crystal, system, method, remark, result
pair of neutral Na and Hf atoms in vacuum, "lowest electronic state found, relative to the separate atoms", scalar-relativistic CCSD(T), "not checked against measurements; lacks spin-orbit coupling, which matters here", interaction potential at an internuclear distance of 0.9 Å 138.4 eV; interaction potential at an internuclear distance of 1 Å 91.84 eV; interaction potential at an internuclear distance of 1.1 Å 61.90 eV; interaction potential at an internuclear distance of 1.2 Å 41.98 eV; interaction potential at an internuclear distance of 1.3 Å 28.51 eV; interaction potential at an internuclear distance of 1.4 Å 19.49 eV
pair of neutral Fe and Bi atoms in vacuum, "lowest electronic state found, relative to the separate atoms", scalar-relativistic ωB97M-V, "not checked against measurements; lacks spin-orbit coupling, which matters here", interaction potential at an internuclear distance of 1 Å 197.4 eV; interaction potential at an internuclear distance of 1.1 Å 128.7 eV; interaction potential at an internuclear distance of 1.2 Å 83.85 eV; interaction potential at an internuclear distance of 1.3 Å 55.14 eV; interaction potential at an internuclear distance of 1.4 Å 36.28 eV; interaction potential at an internuclear distance of 1.5 Å 23.71 eV
pair of neutral Zn and Pt atoms in vacuum, "lowest electronic state found, relative to the separate atoms", scalar-relativistic PBE0, not checked against measurements, interaction potential at an internuclear distance of 0.8 Å 466.5 eV; interaction potential at an internuclear distance of 0.9 Å 282.3 eV
O + O system (two neutral atoms in free space), "lowest electronic state found, relative to the separate atoms", scalar-relativistic r²SCAN, not checked against measurements; the basis may hold a barely bound electron too tightly, interaction potential at an internuclear distance of 0.7 Å 36.38 eV